Task: estimate the HSE06 result for the (010) CoNi₅ surface (#65) (10.4-Å-thick slab) (remark: doubtful: the run may have ended in a false, metastable or unconverged electronic or spin state).
Answer: net magnetic moment 1.0 μB/atom

Task: estimate the r²SCAN result for the (010) ordered Mg₀.₅Cd₀.₅S surface (#33) (12.2-Å-thick slab).
Answer: electron affinity 3.6 eV

Q: What does r²SCAN give for the (010) BaPt₂InSn surface (#11) (7.0-Å-thick slab)?
A: The mean distance to the nearest neighbour is 2.796 Å, the distance between the film's outermost nuclei is 4.946 Å and the shortest distance between two atoms is 2.609 Å.

Task: estimate the r²SCAN result for Sr₂RuGa (#160).
Answer: lattice constant a 4.285 Å, lattice constant c 24.87 Å, density 4.359 g/cm³, mean distance to the nearest neighbour 2.858 Å and mean distance from Sr to its 6 nearest neighbours 3.243 Å

Task: estimate the PBEsol result for Li4BaBi2 (R-3m).
Answer: elastic Debye temperature 222.6 K

Task: estimate the HSE03 result for the (110) Ca₂PtAu surface (#123) (7.4-Å-thick slab).
Answer: work function 3.1 eV

Q: What does PBE0 give for a neutral missing K atom (v_K) (6-fold site) in K₃TcC₄N₄O₂ (#2) (supercell size: 28 atoms)?
A: The calculated widest gap near the Fermi level is 2.784 eV, the calculated gap between filled and empty levels is 0.000 eV, the net spin moment of the cell is 1 μB and the largest spin moment on one atom is 0.243 μB.

Task: estimate the HSE12 result for the (112̄0) LaZrPd₂Sb₂ surface (#164) (9.1-Å-thick slab).
Answer: work function 3.7 eV

Task: estimate the r²SCAN result for Fe substituting for Rh (Fe_Rh) in NbRhCu₄ (#216) (substituted fraction x = 1/4).
Answer: substitution energy 1.6 eV

Q: What does LDA give for a neutral missing Ge atom (v_Ge) (site 11 of 14) in ordered Sn₀.₁₂₅Ge₀.₈₇₅ (#6) (germanium-rich, 32 atoms/cell) (remark: doubtful: it includes the strain energy of another functional's geometry)?
A: The formation energy is 2.2 eV.

Q: What does r²SCAN give for Al substituting for Mg (site 3 of 3) in Mg3Cd3S5Se (Pm) (1 in 6)?
A: The calculated widest gap near the Fermi level is 1.733 eV and the calculated gap between filled and empty levels is 0.000 eV.

Q: What does r²SCAN give for a neutral Se vacancy (7-fold site) in K3GeSe3 (C2/m) (28-atom cell)?
A: The calculated widest gap near the Fermi level is 1.734 eV and the calculated gap between filled and empty levels is 1.734 eV.

Task: estimate the PBEsol result for the (010) surface of Sr3Mg2Al4 (C2/m) (7.2 Å film).
Answer: mean distance to the nearest neighbour 2.885 Å, distance between the film's outermost nuclei 6.657 Å and shortest distance between two atoms 2.553 Å

Q: What does HSE06 give for Ba₃MgZn₅Sb₆ (#157) (remark: doubtful: it includes the strain energy of another functional's geometry)?
A: The energy of mixing from BaZn2Sb2 and BaMg2Sb2 in the P-3m1 structure is 3.037 meV/atom.

Task: estimate the r²SCAN result for a neutral missing Ti atom (v_Ti) in Ti₄MoIr₃ (#139) (supercell size: 32 atoms).
Answer: mean outward shift of the defect site's first shell of neighbours -0.020 Å and largest shift of a host atom 0.110 Å

Q: What does PBEsol give for neutral Bi on the Te site (Bi_Te) in In₅Bi₂Te (#42) (supercell size: 32 atoms)?
A: The density of states within about 0.4 eV of the Fermi level is 0.428 states/eV per atom.

Q: What does LDA give for Cs₂PdSb₂ (#63)?
A: The calculated band gap is 0.8 eV.

Task: estimate the r2SCAN+rVV10 result for a neutral C interstitial in Ti2C (P-3m1) (27-atom cell).
Answer: density of states within about 0.4 eV of the Fermi level 0.638 states/eV per atom

Task: estimate the PBEsol result for a neutral Ca interstitial in SrCaAuAl (Amm2) (24-atom cell).
Answer: density of states within about 0.4 eV of the Fermi level 0.626 states/eV per atom

Q: What does r2SCAN+rVV10 give for the (100) ZrTiGeSi₃ surface (#5) (8.7-Å-thick slab)?
A: The work function is 4.1 eV.

Task: estimate the optB86b-vdW result for the (100) NbZnGa surface (#129) (9.2-Å-thick slab).
Answer: work function 4.5 eV

Q: What does PBEsol give for Au substituting for Pt in ThPt4Ge12 (Im-3) (1 in 8)?
A: The density of states within about 0.4 eV of the Fermi level is 0.421 states/eV per atom.

Q: What does HSEsol give for the (110) LaNiBi surface (#216) (7.0-Å-thick slab)?
A: The calculated smallest direct gap is 0.246 eV.

Q: What does HSE06 give for MnFeAl (#129)?
A: The density of states within about 0.2 eV of the Fermi level is 0.289 states/eV per atom, the spin polarisation near the Fermi level is -4.72 % and the largest spin moment on one atom is 3.410 μB.

Q: What does PBEsol give for the (010) Pb₄SnS₄Se surface (#8) (4.2-Å-thick slab)?
A: The surface energy is 0.2 J/m2.

Q: What does HSEsol give for a neutral Si vacancy (site 3 of 3) in NbWSi3C5 (P3m1) (40-atom cell)?
A: The density of states within about 0.4 eV of the Fermi level is 0.250 states/eV per atom.

Task: estimate the PBEsol result for Au substituting for Pd (next to 8 Pd and 4 Sn) in Pd2AgSn (P4/mmm) (1 in 16).
Answer: substitution energy 0.6 eV

Task: estimate the LDA result for Cl substituting for Se (Cl_Se) (site 1 of 2) in Y₄ZnSe₃ (#139) (substituted fraction x = 1/12) (remark: doubtful: it includes the strain energy of another functional's geometry).
Answer: substitution energy 0.4 eV

Task: estimate the PBEsol result for Y substituting for La (Y_La) in LaRhBN (#129) (substituted fraction x = 1/8).
Answer: lattice constant a 3.819 Å, lattice constant c 7.436 Å, mean distance from the doped site to its 13 nearest neighbours 2.871 Å and change in volume per atom -1.173 %

Task: estimate the CAM-B3LYP result for ScAlTe₃ (#148).
Answer: calculated band gap 3.1 eV

Q: What does HSEsol give for the (100) W₂IrRh surface (#139) (7.7-Å-thick slab) (remark: doubtful: it includes the strain energy of another functional's geometry)?
A: The surface energy is 3.9 J/m2.

Q: What does optPBE-vdW give for the (100) BaCaPt surface (#129) (7.1-Å-thick slab) (remark: doubtful: it includes the strain energy of another functional's geometry)?
A: The surface energy is 0.5 J/m2.